DFT results

ωB97X-D3(BJ) run on prereaction complex for the ligand exchange HfHCl3(g) + BH3(g) → HfH2Cl2(g) + BH2Cl(g), spin multiplicity 1 finished: B–Cl separation for the bond created by the reaction = 3.77 Å, Mayer bond index of the B-Cl bond that the reaction creates = 0.00